Simulation summary

1. the aqueous equilibrium [Fe(NH3)3(H2O)3]²⁺ ⇌ [Fe(NH3)3(OH)(H2O)]⁺ + H2O + H⁺: r²SCAN-D4/SMD//B3LYP-D4 with no outer waters and a literature proton hydration energy (remark: the same calculation in ωB97M-V/SMD missed its lab check; the method's mean absolute error on like measurements is 4.0 log units) pKa value at 25 °C 8.8
2. aqueous deprotonation C$_{3}$H$_{6}$NO$_{2}$S⁻ → C$_{3}$H$_{5}$NO$_{2}$S²⁻ + H⁺, ligand, in any protonation state: L-cysteinate: LC-ωPBE-D3(BJ)/SMD//B3LYP-D4 with no outer waters and a literature proton hydration energy (remark: the same calculation in ωB97M-V/SMD missed its lab check; the method's mean absolute error on like measurements is 3.8 log units) pKa value at 25 °C 21.9